First-principles data

At the r2SCAN+D4 level, Al3InP3As (Pmm2, No. 25) shows a minimum optical phonon frequency ω_min at the Γ point (imaginary modes negative) of 75.14 1/cm, an average high-frequency dielectric constant of 8.016 and a long-wavelength index of refraction (isotropic average) of 2.831.

At the DFT-r2SCAN level, NbZrAs (I4/mmm, No. 139) (-1.6% biaxial strain in the (001) plane) shows a minimum optical phonon frequency ω_min at the Γ point (imaginary modes negative) of 113.0 1/cm.

At the MACE-MPA-0 (machine-learned potential) level, V5Ti (C2/m, No. 12) shows a minimum optical phonon frequency ω_min at the Γ point (imaginary modes negative) of 149.1 1/cm.

At the DFT-PBEsol level, Ga2In2PAs3 (P3m1, No. 156) shows a minimum optical phonon frequency ω_min at the Γ point (imaginary modes negative) of 37.70 1/cm, an isotropic average of the lattice thermal conductivity tensor at 300 K of 14.51 W/m·K, a lattice thermal conductivity perpendicular to the c axis at 300 K of 15.60 W/m·K, a κL,c(300 K) of 12.32 W/m·K and an isotropic average of the lattice thermal conductivity tensor at 300 K in the absence of isotopic disorder of 14.60 W/m·K.